According to PET-OMat-S+D3(BJ) (machine-learned potential), Cs2CaO2 in P-3m1 has a single-crystal elastic constant C44 of 44.05 GPa and a ν_VRH of -0.002.